hexagonal Ge$_{2}$NiY$_{6}$ (P$\bar{6}$2m, #189); DFT-r2SCAN; average net Bader charge per Y atom 1.26 e; average net Bader charge per Ni atom -2.79 e; average net Bader charge per Ge atom -2.37 e